With HSE06 on r²SCAN geometries, we obtain for a Ga atom (bonded to 4 O at 1.80 to 1.88 Å) (the lower in coupling of 2 such) in amorphous gallium-zinc oxide (5:1 Ga:Zn) (non-defective cell, melt-quench realization 4) (remark: such values missed their lab check; a learned potential made the glass) a ⁷¹Ga quadrupole coupling C_Q (eQV_zz/h) of 14.0 MHz.
With RPBE//r²SCAN+rVV10, we obtain for the etch step (*N)2(*NH)Si(SH) + HF(g) + H2O(g) → (*N)2SiF(SH) + *NH2 + H2O(g) (HF breaking the Si-N back bond (to *NH), with H2O as the proton's relay) on (0001) surface of β-Si₃N₄ terminated by NH₂ (6.0 nm⁻²) and NH (6.0 nm⁻²) (simulation box with 1.50 nm² in-plane area) (remark: r2SCAN+rVV10 missed its lab check on barriers; a higher saddle may lie on the way; the path runs on past a lower adduct) a ΔETS vs. isolated reactants of 1.79 eV and a reverse activation barrier measured from an intermediate state of 1.29 eV.
Calculations on the band of the umbrella of CH3 bonded to C (mixed with the wag of CH2 bonded to C and N; 3 modes per cell) at the reacting site after the step O-SiMe3* + SiH2(NEt2)2 → O-SiH2(NEt2)* + SiMe3(NEt2) (earlier: SiMe3(NMe2) binds at O-H and loses NMe2 as HNMe2) on α-cristobalite SiO2(101) with 4.9 single silanols per nm² (1.6 nm² cell) with r²SCAN+rVV10 (remark: such values missed their lab check in r2SCAN+rVV10; the product may have lower forms) yield a harmonic wave number of the lowest-energy mode in the band of 1391 1/cm and a highest harmonic frequency in the band of 1403 1/cm.
Calculations on GeH₄ on p(2×1)-O/W(110), 0.5 ML O in threefold hollows (coverage 0.88 per nm², reacted: split into GeH3 (on W) and H (on W), 1 Ge-H bond opened) with RPBE (remark: not checked against measurements; other products may be lower) yield a reactive chemisorption energy, gas-phase reference (negative = exothermic) of -0.78 eV.